Relaxed structures from a DFT study of the reaction SiH3Cl* → SiH2Cl* + H* on Ru/Si-terminated CsCl-type RuSi(110) precovered with 2.1 tmm per nm²

They can include metastable forms and reference structures, such as a clean host or a free molecule. Learned potentials proposed many of the starting structures, and made any amorphous part.

A slab (C8H12Ru32Si32), relaxed in rev-vdW-DF2 with the first 32 atoms held:
84
Lattice="10.1525 0 0 -3.3842 9.5719 0 0 0 22.5" pbc="T T F"
Ru 0.846 1.196 6
Si 3.384 1.196 6
Ru 5.922 1.196 6
Si 8.46 1.196 6
Si 0 3.59 6
Ru 2.538 3.59 6
Si 5.076 3.59 6
Ru 7.614 3.59 6
Ru -0.846 5.982 6
Si 1.692 5.982 6
Ru 4.23 5.982 6
Si 6.768 5.982 6
Si -1.692 8.375 6
Ru 0.846 8.375 6
Si 3.384 8.375 6
Ru 5.922 8.375 6
Si 0 0 8.072
Ru 2.538 0 8.072
Si 5.076 0 8.072
Ru 7.614 0 8.072
Ru -0.846 2.393 8.072
Si 1.692 2.393 8.072
Ru 4.23 2.393 8.072
Si 6.768 2.393 8.072
Si -1.692 4.786 8.072
Ru 0.846 4.786 8.072
Si 3.384 4.786 8.072
Ru 5.922 4.786 8.072
Ru -2.538 7.179 8.072
Si 0 7.179 8.072
Ru 2.538 7.179 8.072
Si 5.076 7.179 8.072
Ru 0.879 1.186 10.081
Ru 5.888 1.207 10.082
Ru 2.568 3.573 10.099
Ru 7.592 3.618 10.082
Ru -0.871 6.005 10.099
Ru 4.255 5.959 10.099
Ru 5.944 8.346 10.082
Ru 0.815 8.391 10.099
Si 3.384 1.196 10.213
Si 8.461 1.196 10.165
Si 0.002 3.593 10.161
Si 5.092 3.578 10.231
Si 1.692 5.982 10.174
Si 6.768 5.982 10.213
Si -1.708 8.386 10.231
Si 3.381 8.371 10.162
Ru -0.833 2.412 12.081
Ru 0.847 4.785 12.117
Ru 2.538 7.179 12.117
Ru 4.217 9.552 12.081
Si 5.073 0.002 12.231
Si 1.693 2.39 12.232
Ru 4.232 2.404 12.214
Si 3.343 4.814 12.199
Ru 5.909 4.781 12.215
Si 8.456 4.786 12.231
Ru -2.525 7.182 12.216
Si 0.041 7.15 12.199
Si 5.08 7.178 12.231
Ru -0.851 9.561 12.214
Si 10.069 0.058 12.543
Si 6.85 2.333 12.54
C 10.081 0.041 14.517
C 6.837 2.339 14.515
C 4.35 2.563 14.467
C 5.632 3.193 14.541
C 5.801 4.611 14.468
C -2.412 7.345 14.469
C -2.248 8.764 14.542
C -0.968 9.398 14.466
H 3.5 3.179 14.78
H 4.939 5.209 14.782
H -1.546 6.75 14.779
H -0.116 8.786 14.778
H 2.437 0.845 14.855
H 0.076 1.048 14.925
H 6.687 1.33 14.917
H 4.325 1.543 14.853
H 7.737 2.814 14.922
H 6.755 4.971 14.855
H 6.789 6.98 14.856
H 5.797 9.133 14.92
